We ran DFT-PBEsol on Pd3Ni5 (Cmmm) and found that its net magnetic moment μ is 0.55 μB per atom.
We ran DFT-PBEsol on ScCoPtGa (F-43m) and found that its net magnetic moment μ is 0.25 μB per atom.
When the (110) face of Ni$_2$Cu (No. 15) (10.7 Å film) is calculated with DFT-HSE06 (remark: doubtful: the cells may be in different spin or electronic states, so their differences needn't come from the stated change), the net magnetic moment μ is 0.60 μB per atom.
When CsFeI$_2$Br (No. 12) is calculated with optB86b-vdW+U, the net magnetic moment μ is 0.80 μB per atom.
We ran DFT-HSE06 on the (010) face of FeGeOS (No. 19) (7.2 Å film) and found that its net magnetic moment μ is 0.75 μB per atom.
We ran DFT-r2SCAN on Na2MoCl4F2 (C2/m) and found that its net magnetic moment μ is 0.22 μB per atom.
We ran DFT-HSE06 on the (110) face of FeCo$_4$ (No. 87) (8.8 Å film) and found that its net magnetic moment μ is 2.21 μB per atom.
We ran DFT-HSE06 on Cs$_2$ScCoBr$_6$ (No. 164) and found that its net magnetic moment μ is 0.20 μB per atom.
We ran AM05 on the (001) surface of Mn2Ni4Zn3 (C2/m) (22.1 Å film) and found that its net magnetic moment μ is 0.82 μB per atom.
When NbFe$_4$Pt$_5$ (No. 123) is calculated with MGGAC, the net magnetic moment μ is 1.44 μB per atom.
When the (110) face of post-perovskite CaIrO$_3$ (6.0 Å film) is calculated with DFT-PBEsol (remark: doubtful), the net magnetic moment μ is 0.00 μB per atom.
We ran SOGGA on Co$_4$Fe$_3$Ni (No. 115) and found that its net magnetic moment μ is 1.82 μB per atom.